Calculated properties

Compound  Space group  Case  Theory  Remark  Result
AlAu  No. 140  (1 1 0) face, 12.3 Å film  HSE  doubtful: it includes the strain energy of another functional's geometry  specific surface energy 0.76 J m⁻²
AuCsClF2  No. 12  (0 1 0) face, 9.8 Å film  r²SCAN  -  mean nearest-neighbor separation 2.249 Å; distance between the top and bottom atomic planes of the slab 9.097 Å; shortest interatomic distance 1.922 Å